Simulation summary

compound  system  method  remark  B_VRH [GPa]  shear modulus (Voigt–Reuss–Hill average) [GPa]
monoclinic ZrO2 (P21/c) alloyed with Gd and Ta at 6.25% and 6.25% of the metal sites, respectively  fully relaxed, single Zr28Gd2Ta2O64 SQS  r2SCAN+rVV10  not checked against measurements  159  90